DFT results

Heusler TiNi2Ga (Fm-3m), (110) surface, 8.2 Å film by r2SCAN → surface energy 1.87 J/m^2
In7AsSb6 (Cm), Pb substituting for In (site 7 of 7), 1 in 21 by r2SCAN → density of states within about 0.4 eV of the Fermi energy 0.088 states/eV per atom
K2PbSnGeSe4 (Cm) by LDA → computed band gap 0.71 eV
Co2Ni2Cu (P-3m1) by LDA → computed band gap 0.00 eV